DFT results

HSE06-D3(BJ)//r²SCAN+rVV10 run on amorphous MoO3 with 4.1 OH per nm² (a model of molybdenum's native oxide), reaction [C2H3O2]* + Ru(tmm)(CO)3 → [C2H3O2]Ru(tmm)(CO)2* + CO (Ru(tmm)(CO)3 = tricarbonyl(trimethylenemethane)ruthenium) at a full inhibitor layer of acetic acid (bound by AcOH + OH* → C2H3O2* + H2O; 4.1 per nm²), less one molecule per cell,, 1.46 nm² cell (remark: not checked against measurements; a structure isn't fully relaxed; one patch of a glass that a learned potential made; the reference layer relaxed to a lower form) finished: reaction energy (from the separated reactants to the adsorbed products) = 0.78 eV, reaction energy (from the separated reactants to the separated products) = 0.96 eV